With DD-PBE0 on HSE06 geometries, we obtain for the Fe_Ga–Ca_Ga complex in GaN (charge 0, spin 2, about Cs symmetry, nucleus: Ga with 4 N at 1.93 to 1.98 Å, 3.13 Å from the atom with the most spin, mean of 2 alike) a ⁶⁹Ga quadrupolar coupling constant CQ of 13.5 MHz and an atomic spin population (Voronoi partitioning) of 0.006 electrons.